{"compound": "diamond cubic Si", "space_group": "Fd-3m", "system": "interstitial Hf, charge +1, spin 3/2, about Td symmetry, nucleus: Si with 4 Si at 2.32 to 2.46 Å and 1 Hf at 2.52 Å, 2.52 Å from the atom with the most spin, mean of 4 alike", "method": "DFT-HSE06", "remark": "the isotropic part lacks core polarization", "²⁹Si principal hyperfine coupling constant (smallest in magnitude) [MHz]": -5.99, "intermediate-magnitude principal value of the ²⁹Si hyperfine tensor [MHz]": -5.99, "²⁹Si HF tensor principal value A_ii (largest in magnitude) [MHz]": -8.81}
{"compound": "atomic H adsorbed on Si-terminated tetragonal MoSi2(112) precovered with 12.1 O per nm²", "system": "1.24 nm² cell", "method": "rev-vdW-DF2", "remark": "the surface itself rearranges; the layer has a lower arrangement that the search missed; may include a further rebuilding of the surface", "closest H(ads)–Mo(surf) contact [Å]": 1.78, "closest H(ads)–Si(surf) contact [Å]": 1.79}
{"compound": "clean Co(0001) surface", "system": "reaction [C6H5N]H* + Ru(EtCp)2 → [C6H5N]Ru(EtCp)* + EtCpH (Ru(EtCp)2 = bis(ethylcyclopentadienyl)ruthenium) at a full inhibitor layer of aniline (bound by aniline → C6H6N* + ½ H2; 2.0 per nm²), 1.47 nm² periodic slab model", "method": "rev-vdW-DF2//r²SCAN+rVV10", "remark": "not checked against measurements", "E_TS − E(separated reactants) [eV]": 1.56, "surface reaction barrier starting from the adsorbed state [eV]": 2.56, "energy change of reaction from isolated reactants to adsorbed products [eV]": 1.53, "reaction energy between isolated reactants and isolated products [eV]": 0.29}
{"compound": "thermal ALD of Al3Sc on Al/Sc-terminated Al3Sc(111) from Sc(Me-amd)Cp2, then Al(CH3CH(CH2)CH3)3", "system": "doses: 10 Pa for 2 s then 100 Pa for 10 s, with 5 s purges, Me-amd: N,N'-dimethylacetamidinate", "method": "a mean-field microkinetic model on optB88-vdW//rev-vdW-DF2 (worse than guessing on published processes)", "remark": "this model missed its lab check; the model has no sink for the precursor's carbon, so any that stays limits growth; the cycles deposit an excess of the co-reactant's metal, with solid AlN favoured; the co-reactant alone keeps depositing its own metal", "net number of Al atoms deposited per unit area per cycle at 200 °C [atoms/nm²]": 160, "net number of Sc atoms deposited per unit area per cycle at 200 °C [atoms/nm²]": 0.00, "net number of Al atoms deposited per unit area per cycle at 300 °C [atoms/nm²]": 26000, "net number of Sc atoms deposited per unit area per cycle at 300 °C [atoms/nm²]": 0.032}
{"compound": "V_O in the a-SiO2/Ru(0001) stack (two Ru(0001) electrodes, O excess of 1.1 nm⁻²)", "system": "site coordinated to 1 Ru and 1 Si, 2.0 Å from the electrode's surface plane at interface 1, 10.5×10¹³ cm⁻²", "method": "LAK", "remark": "one site in one model; only its sign was checked against measurements", "electron barrier shift (positive for an increase in effective work function) [eV]": 0.08}
{"compound": "amorphous In-Ga-Zn-O (In:Ga:Zn = 1:3:6)", "system": "12 O atoms (those within 4 Å of the defect) at an O vacancy (charge 0; the missing O was bonded to 1 Ga and 3 Zn; nearest metals Zn at 1.5 Å, Ga at 1.5 Å, Zn at 2.0 Å, Zn at 2.3 Å and Zn at 3.4 Å)", "method": "DFT-r2SCAN", "remark": "not checked against measurements; a learned potential made the glass", "initial-state ⟨E_B(defect) − E_B(no defect)⟩ for the O 1s level of the same atoms [eV]": 0.04}
{"compound": "Si-Si scission by HF(aq) (Si model cluster: Si(SiH3)(OH)F-SiH3)", "system": "associative pathway, 3 additional explicit waters, etchant concentration 1 mol/L", "method": "r²SCAN-D4/SMD//B3LYP-D4", "remark": "this method missed its lab check; the change with temperature is unreliable", "base-10 logarithm of the per-bond Eyring rate in s⁻¹ at 80 °C and an etchant concentration of 1 mol L⁻¹": 1.1}
{"compound": "clean Cu(111) surface", "system": "tetraisopropoxohafnium adsorbed on a full inhibitor layer of aniline (bound by aniline → C6H6N* + ½ H2; 5.4 per nm²), less one molecule per cell,, 1.48 nm² periodic slab model", "method": "rev-vdW-DF2//r²SCAN+rVV10", "remark": "not checked against measurements", "molecular adsorption energy (negative if bound) [eV]": -0.79}